We ran r2SCAN meta-GGA on the Ru2Si (010) surface in Pnma and found that its work function Φ is 4.8 eV.